Compound  Symmetry  Case  Functional  Remark  Result
Cu2Se  Pn-3m  at 3 GPa  DFT (PBEsol)  -  electron effective mass 0.24 m_e
dititanium nitride  P$\bar{3}$m1  using the Ti$_{2}$O cell parameters  DFT (PBE)  -  density of states within about 0.2 eV of the Fermi level 1.049 states/eV per atom; mean Fermi velocity 2.145 10⁵ m/s
GeZrSi$_{2}$O$_{8}$  I$\bar{4}$m2  -  DFT-LDA  -  calculated band gap 1.3 eV
HfSnSi$_{2}$O$_{8}$  P2  -  MACE-MPA-0+D3(BJ) (machine-learned potential)  without LO-TO splitting  highest zone-center phonon 907 cm-1
MnCoNi$_{2}$  Pmm2  (001) plane strained biaxially by -1.5%  DFT (PBEsol)  -  longest distance from Ni to its first shell of neighbours 2.491 Å; strain normal to the (001) plane 1.589 %
ScGa$_{2}$AlN$_{4}$  P$\bar{4}$2m  -  r2SCAN meta-GGA  -  bulk modulus 183 GPa
Li$_{2}$Cr$_{3}$NbO$_{8}$  R$\bar{3}$m  using the Li$_{2}$Ti$_{3}$NbO$_{8}$ cell parameters  DFT (PBE)  -  mean distance to the nearest neighbour 2.013 Å; mean distance from the Cr site to its 6 nearest neighbours 2.029 Å
chromium(III) chloride  -  2D form  DFT (PBE)  -  electron affinity 5.0 eV
HfZrO4  P-4m2  -  r2SCAN meta-GGA  without LO-TO splitting  highest zone-center phonon 660 cm-1
Zr$_{2}$Ge$_{2}$PI  P4mm  -  DFT (PBE)  doubtful  density of states within about 0.2 eV of the Fermi level 0.217 states/eV per atom
CdHgZn$_{2}$Te$_{4}$  Cm  +3% strain along [010], no Poisson relaxation  PBE+D3(BJ)  doubtful: the gap is so narrow that the bands may be inverted  electron effective mass 0.03 m_e
orthorhombic SiSe2  Ibam  -  DFT-LDA  -  hole mass (harmonic mean over directions) 1.334 m_e